Calculated properties

crystal	symmetry	case	functional	remark	ionization potential [eV]	experiment
HfSnO4	Cmmm	(100) surface, 13.5 Å film	MS2	-	7.59	-
akimotoite (MgSiO3)	R-3	(10-11) surface, 7.8 Å film	PBE+D3(BJ)	-	5.43	-
ScAlSe3	P3m1	sheet, 1 layer	rSCAN	doubtful	4.65	-
Mg2STe	#156	(11-20) slab, 10.7 Å film	HSE06	-	6.19	-
CdCl2	#115	two-dimensional crystal, 2 layers	LDA	-	8.02	-
beta-GaS	P63/mmc	sheet, 1 layer	r²SCAN	-	6.57	GaS (P63/mmc): ionisation energy = 6.5 eV
MgGeN2	#156	(11-20) slab, 6.4 Å film	SCAN	-	5.29	-
GeSiN2O	#4	(001) slab, 9.6 Å film	LDA	-	6.82	-
Mg2Zn2STe3	Cm	(010) surface, 6.4 Å film	PBEsol	-	5.51	-
rutile-type ZrO2	-	(100) slab, 9.7 Å film	LDA	-	7.82	-
alpha-Mg3Bi2	P-3m1	(11-20) surface, 9.4 Å film	HSE06	-	4.32	-
α-cristobalite-like CO2	P41212	(100) surface, 4.0 Å film	LDA	-	8.11	-
CaHfO2F2	#160	(11-20) slab, 5.5 Å film	PBE	-	6.93	-
CdHgSeTe	#156	(11-20) slab, 9.1 Å film	WC	-	5.38	-
Cd2SeTe	#160	(11-20) slab, 8.9 Å film	PBEsol	-	5.48	-
B4N3P	#8	(010) slab, 6.8 Å film	PBE	-	5.68	-